InGeP [P63mc] by DFT-r2SCAN (remark: doubtful) -> lattice constant c 11.22 Å, mean distance from the In site to its 6 nearest neighbours 3.057 Å